Computed values

Crystal; Case; Method; Remark; Lower bound on log10 of the ratio of uptake rates, Cu(111) to GaN, at 150 °C; Lower bound on log10 of the ratio of uptake rates, Cu(111) to GaN, at 250 °C; Lower bound on log10 of the ratio of uptake rates, Cu(111) to GaN, at 350 °C; Upper estimate of log10 of the uptake rate on Cu(111) relative to GaN at 150 °C; Upper estimate of log10 of the uptake rate on Cu(111) relative to GaN at 250 °C; Upper estimate of log10 of the uptake rate on Cu(111) relative to GaN at 350 °C
bare Cu(111) versus GaN(0001), with OH on three in four of the top Ga atoms and H2O on the rest; initial uptake of HfCl4 with no inhibitor, precursor at 10 Pa; transition-state theory on r2SCAN+rVV10 (no better than guessing on published processes); "this method missed its lab check on sticking probabilities; first steps on ideal surfaces, not a film's selectivity; the limits are for a further step that takes 1 s or no time; the slab has a lower form; this approach missed its lab check on selectivity; uptake on GaN may be too high"; -3.0; -5.5; -7.2; 0.0; 0.0; 0.0